{"compound": "reaction Al(C2H5)2(acac)* → Al(C2H5)2* + acac* on Al-terminated RuAl(100)", "system": "acac: acetylacetonate", "method": "r²SCAN+rVV10//rev-vdW-DF2", "remark": "the same calculation in rev-vdW-DF2 missed its lab check; only an estimate, as no saddle converged", "E_a from the adsorbed reactant [eV]": 2.32, "apparent activation energy relative to the gas-phase reactant [eV]": -0.41}
{"compound": "the gas-phase ion-pair formation e⁻ + CuCl(vtms) → Cu(vtms)⁺ (rearranged) + Cl⁻ + e⁻", "system": "vtms: vinyltrimethylsilane", "method": "r²SCAN-D4//ωB97X-D3(BJ)", "remark": "not checked against measurements", "thermodynamic threshold energy at 0 K [eV]": 7.23}
{"compound": "Ge-Si cleavage by aqueous HO2⁻ (O-O bond preserved) in a Ge(SiH3)(OH)2-SiH3 cluster representing SiGe", "system": "3 further explicit waters, etchant at 1 mol/L, an alternative to the lowest path found, associative path", "method": "ωB97M-V/C-PCM//B3LYP-D4", "remark": "this method missed its lab check; rough, as a constrained structure stands in for a saddle; ωB97M-V's barriers for Ge and SiGe are far above those from measured etch rates", "Gibbs free energy barrier at 25 °C (largest rise from the reactants or any preceding minimum) [kJ mol⁻¹]": 77.7}
{"compound": "MoSi2", "space_group": "I4/mmm, No. 139", "system": "freestanding (001) thin film (t = 1.17 nm), 9 atomic layers, both faces Si-terminated and cut 1.29 Å above the next Mo layer, 300 K, current along [010], by projection on atomic spheres", "method": "r²SCAN", "relative contribution of atomic layer 1 from the top (silicon) to the ballistic conductance [%]": 8.9, "relative contribution of atomic layer 2 from the top (molybdenum) to the ballistic conductance [%]": 30.3, "relative contribution of atomic layer 3 from the top (silicon) to the ballistic conductance [%]": 0.6, "relative contribution of atomic layer 4 from the top (silicon) to the ballistic conductance [%]": 1.2, "relative contribution of atomic layer 5 from the top (molybdenum) to the ballistic conductance [%]": 17.8}